Calculated properties

r2SCAN+rVV10 predicts that substitutional Cd on the Tl site in BaTl2S2 in R-3m (1 in 14) has a length of lattice vector a of 4.394 Å, a lattice parameter c of 27.30 Å, an average bond length at the dopant site (3 nearest neighbors) of 2.699 Å and a per-atom volume change ΔV/V_0 of -1.509 %. r2SCAN gives substitutional Lu on the Ag site in chalcopyrite AgInTe2 (1 in 8) a theoretical widest gap in the density of states around E_F of 0.551 eV and a theoretical energy gap between occupied and unoccupied states of 0.000 eV. Measurements on undoped AgInTe2 (I-42d) find a band gap of 0.99 eV (300 K, indirect, absorption). PBEsol predicts that a (010)-oriented Fe3B surface in Pnma (6.5 Å film) has an avg. NN distance r_NN of 2.031 Å, a slab thickness between the outermost nuclei of 5.655 Å and a min. internuclear distance of 2.008 Å. r2SCAN predicts that La2Pt6Ga in C2/m has a formation energy of -1.05 eV/atom.